Computed values

| Formula | Symmetry | Method | Magnetization M [μ_B/atom] |
|---|---|---|---|
| orthorhombic Al5As3Se3 | Pmm2 | HSE06 | 0.0 |
| AgSbTeO6 | P-31c | r2SCAN | 0.0 |